According to HSE06 hybrid DFT, Mo substituting for Sr in tetragonal perovskite strontium hafnate (1 out of 8) (remark: doubtful: it includes the strain energy of another functional's geometry) has a substitutional energy of 7.2 eV. According to HSE06 hybrid DFT, Ir substituting for Si in TaSi2 (P3112) (1 in 18) has a substitutional energy of 1.1 eV. According to DFT (PBEsol), P substituting for S (next to 2 Hf and 1 Sb) in a sheet of HfSbS$_4$ (1 out of 24) has a substitutional energy of 2.2 eV. At the r2SCAN+D4 level, Cl substituting for O (next to 2 Cd, 2 Mg and 2 Zn) in MgCdZn2O4 (Cmmm) (1 in 16) shows a substitutional energy of 3.9 eV. According to r2SCAN meta-GGA, Sb substituting for Ge (next to 3 Ge and 1 Si) in ordered Si$_{0.5}$Ge$_{0.5}$ (#36) (1 out of 18) has a substitutional energy of 0.8 eV. At the HSE06 hybrid DFT level, Ni substituting for Ge in hexagonal germanium dioxide (1 out of 9) shows a substitutional energy of 5.1 eV. According to PET-MAD-S 1.6 (machine-learned potential), Si substituting for In (6-fold site) in Ba2In2O5 (Ima2) (1 in 8) has a substitutional energy of -1.8 eV. At the SevenNet-0 (machine-learned potential) level, Au substituting for Hg in AgHg2BS4 (Pmn21) (1 in 8) shows a substitutional energy of 0.2 eV. At the r2SCAN meta-GGA level, Ir substituting for Co in CoPdGe$_4$ (#166) (1 out of 4) shows a substitutional energy of -0.5 eV. At the MACE-MPA-0 (machine-learned potential) level, In substituting for Zn (8-fold site) in Ca$_4$Zn$_3$Sn (#166) (1 out of 12) shows a substitutional energy of -0.5 eV. At the DFT (PBEsol) level, Ge substituting for As in Sc$_4$AsS$_4$ (#87) (1 out of 4) shows a substitutional energy of 1.5 eV. According to DFT (PBEsol), Hg substituting for Li in LiBeSb (Cmc21) (1 in 8) has a substitutional energy of 2.5 eV. According to r2SCAN meta-GGA, Sb substituting for Sn (site 2 of 4) in ordered PbSn$_2$Se$_{2.5}$Te$_{0.5}$ (#156) (1 out of 12) has a substitutional energy of 1.2 eV. At the PET-OMat-S (machine-learned potential) level, Zr on a lattice site in gold (Au) (1 out of 27) shows a substitutional energy of -1.8 eV. At the r2SCAN+SOC level, Re substituting for Al in L12 TiAl3 (Pm-3m) (1 in 24) shows a substitutional energy of -0.4 eV. At the r2SCAN+D3(BJ) level, Sn substituting for In (site 1 of 2) in In$_3$Te$_4$ (#166) (1 out of 12) (remark: doubtful) shows a substitutional energy of 0.3 eV.